Calculated properties

When Bi2PtBa4 (space group I-42d, No. 122) is calculated with HSE06, the calculated energy band gap is 0.65 eV.
We ran HSE06 on Ca2SeS (space group R-3m, No. 166) and found that its calculated energy band gap is 3.08 eV.
We ran HSE06 on NbTa4Ti3Gd4Ca3NaO28 (space group P1, No. 1) and found that its calculated energy band gap is 4.35 eV.
When Nd2CaTe4 (space group I-42d, No. 122) is calculated with HSE06 (remark: 4f levels left out), the calculated energy band gap is 1.70 eV.
When Ta4C3P (space group P6_3/mmc, No. 194) is calculated with r²SCAN+rVV10, the calculated energy band gap is 0.00 eV.
We ran DD-r²SCANH with spin-orbit coupling on HfMgSb2O8 (space group Cmmm, No. 65) and found that its calculated energy band gap is 4.78 eV.
When IrReY2CaH12 (space group R3m, No. 160) is calculated with r²SCANh, the calculated energy band gap is 2.56 eV.
When KTl5O3 (space group P31m) is calculated with r2SCAN, the calculated energy band gap is 1.33 eV.
We ran r²SCANh on BiLuS3 (space group Pnma, No. 62) and found that its calculated energy band gap is 2.84 eV.
We ran HSE06+D3 on GaTeBr (space group Pnma) and found that its calculated energy band gap is 2.93 eV.
When Ti2V3O10 (space group Pmn21) is calculated with HSEsol, the calculated energy band gap is 2.07 eV.
When SnC2NH8I3 (space group Pm, No. 6) is calculated with HSE06, the calculated energy band gap is 1.38 eV.